Calculated properties

r2SCAN+D4 run on Mg6S5Se (C2/m) finished: computed largest energy gap near the Fermi level = 3.236 eV, computed highest occupied to lowest unoccupied eigenvalue gap = 3.236 eV
DFT-PBEsol run on CaSn2Se3 (C2/m), Cu substituting for Ca, 1 in 5 finished: cell parameter a = 7.192 Å, unit-cell parameter b = 12.59 Å, c = 4.152 Å, volumetric strain based on volume per atom = -2.148 %
DFT-HSE06 run on half-Heusler TiRhSb, zirconium dopant on a titanium site, 1 in 8 finished: computed largest energy gap near the Fermi level = 1.506 eV, computed highest occupied to lowest unoccupied eigenvalue gap = 1.506 eV
SCAN run on SrAu4In (F-43m), potassium dopant on a strontium site, 25% K finished: optical constant n at 193 nm = 1.348, 193 nm extinction coefficient = 1.496
HISS run on PtNi3Si5 (P3m1), gallium dopant on a silicon site (site 5 of 5), 1 in 20 finished: DOS within ~0.4 eV of E_F = 0.211 states/eV per atom
DFT-r2SCAN run on ordered Mg0.75Hg0.25S (Pmn2_1), iodine dopant on a sulfur site (site 1 of 3), 1 in 16 finished: cell parameter a = 8.219 Å, unit-cell parameter b = 7.068 Å, c = 6.666 Å, mean dopant-site bond length (CN = 4) = 3.037 Å, volumetric strain based on volume per atom = 3.181 %
DFT-PBEsol run on ordered InAs0.75Sb0.25 (I-42m) finished: computed highest occupied to lowest unoccupied eigenvalue gap = 0.000 eV
r2SCAN+SOC run on ordered Ta0.5Nb0.5C (P-6m2), neutral carbon self-interstitial, 32-atom cell, from the pure elements (remark: doubtful: it includes the strain energy of another functional's geometry) finished: defect formation enthalpy ΔH_f = 3.1 eV
PBEsol+SOC run on BaCuGe3 (I4mm), (100) surface plane, 9.0 Å film finished: computed E_gap = 0.0 eV
DFT-r2SCAN run on Ca2Ni2Zn (Immm), (100) surface, 4.1 Å film finished: mean nearest-neighbour distance = 2.531 Å, geometric slab thickness excluding atomic radii = 2.747 Å, closest atom–atom distance = 2.302 Å
DFT-PBEsol run on Fe4CoPdNi2 (Pm) finished: cell parameter a = 6.674 Å, unit-cell parameter b = 2.624 Å, c = 10.61 Å
DFT-HSE06 run on NaBGeO4 (I-4), Pb substituting for Na, 1 in 8 (remark: doubtful: it includes the strain energy of another functional's geometry) finished: substitution energy E_sub = 5.8 eV
DFT-PBEsol run on Y2RuPt3Ga4 (P-4m2), neutral Pt-on-Ga antisite (site 1 of 3), 30-atom cell finished: DOS within ~0.4 eV of E_F = 0.492 states/eV per atom
DFT-HSE06 run on Hf2Mn3Ga (P63/mmc), Al substituting for Ga, 1 in 6 finished: DOS within ~0.4 eV of E_F = 0.524 states/eV per atom
DFT-PBEsol run on ordered Na0.5Li0.5In0.5Ga0.5S2 (I-4) finished: mean high-frequency relative permittivity = 4.783, directionally averaged long-wavelength refractive index = 2.187, birefringence (n_e − n_o) = 0.072
WC run on Pb3SnSe3Te (P4mm), (110) surface plane, 12.6 Å film finished: IP = 4.0 eV